DFT results

Within LDA, a neutral vacancy on the selenium sublattice (V_Se) in a sheet of niobium diselenide (36-atom cell) is found to have a work function φ of 5.58 eV.